r²SCAN+rVV10 run on clean surface of amorphous HfO2, etch step Br2(g) → Br (on 1 Hf) + Br (on 2 Hf and 1 O) (Br2 breaking its Br-Br bond), surface area of 1.19 nm² per cell (remark: one patch of a glass that a learned potential made) finished: q_Bader(Hf, reacting atom) at the TS = 2.66 e, q_Bader(O, reacting atom) at the TS = -1.00 e